Computed values

[r2SCAN+rVV10] low-cristobalite SiO₂(101) (single-silanol coverage: 4.9 nm⁻²), band of the Ta-O stretch of OH bonded to Ta (the lower in wavenumber of 2 such; one mode per cell) at the reacting site before the step Ta-O-H* + HfCl4 → Ta-O-HfCl3* + HCl (earlier: TaCl5 binds at O-H and loses Cl as HCl, then H2O replaces the grafted group's Cl with OH, releasing HCl (four times)), 1.6 nm² cell: d_avg of the bonds involved in the stretching mode = 1.985 Å, axial component of the bond's Cartesian interatomic force constant = 13.9 eV/Å²